| compound | case | functional | remark | electronic free energy relative to Ab Bc stacking with 3×10¹³ holes per cm² [meV per unit cell] | electronic free energy relative to Ab Bc stacking with 1×10¹³ holes per cm² [meV per unit cell] | electronic free energy relative to Ab Bc stacking with 0.3×10¹³ holes per cm² [meV per unit cell] | electronic free energy relative to Ab Bc stacking with no carriers [meV per unit cell] |
|---|---|---|---|---|---|---|---|
| parallel bilayer of BN midway between Ab Bc and Ab Ca stacking | site order bottom to top, uppercase = anion, symmetric double-gate doping, Tel = 300 K, fixed ions | rev-vdW-DF2 with spin-orbit coupling | not checked against measurements | 3.22 | 3.89 | 4.10 | 4.17 |